Simulation summary

formula; space group; case; theory; result
Na2PdH6; Fm-3m; +2% uniaxial strain along [001]; r²SCAN; "mass density 2.712 g/cc; average nearest-neighbor distance 1.833 Å; shortest H–X distance (X in the first shell) 1.623 Å; longest center-to-vertex distance in the H coordination polyhedron 1.623 Å; ⟨ε⊥⟩ -0.458 %"
rhombohedral TaAuO3; #167; constrained to the AgTaO3 lattice; r2SCAN+rVV10; computed energy gap 0.97 eV